DFT results

formula; symmetry; case; theory; remark; result
monoclinic Ge1 Si1 Ti1(010) surface; No. 15; 8.3 Å film; RPBE; -; calculated band gap 0.00 eV
rhombohedral ordered Cs0.5K0.5H; No. 166; substitutional Ba impurity at the Cs site (Ba_Cs), 1 in 7; DFT-HSE06; doubtful: the k-mesh, or the interpolation on it, may be too coarse; "net spin moment of the cell 0.000 μB; largest spin moment on one atom 0.000 μB"